Simulation summary

Pb2LaNbS3O3 in Pmm2, No. 25
functional: GGA-PBEsol
ΔEf: -1.60 eV atom⁻¹